DFT results

InGa2Y2ScN6 (Amm2); DFT-r2SCAN; average distance from Y to its 5 nearest neighbors 2.269 Å